DFT results

When TiMnIr (Imma, No. 74) is calculated with DFT-PBEsol, the density is 11.62 g cm⁻³, the mean distance to the closest neighbouring atom is 2.530 angstrom, the length of lattice vector a is 4.656 angstrom, the unit-cell parameter b is 5.182 angstrom, the length of lattice vector c is 6.988 angstrom and the mean bond length between the Ti site and its 16 nearest neighbours is 2.922 angstrom.

We ran DFT-PBEsol on MoCu3 (P63/mmc, No. 194) and found that its V/N is 12.5 Å3/atom.

When CuGaTi2Se6 (R3, No. 146) is calculated with DFT (r2SCAN) (remark: doubtful: it includes the strain energy of another functional's geometry), the heat of formation is -0.83 eV/atom.

When Cs3Ag2I (P4/mmm, No. 123) (under uniaxial strain of -1.5% in the [100] direction) is calculated with DFT-PBEsol, the V/N is 42.3 Å3/atom.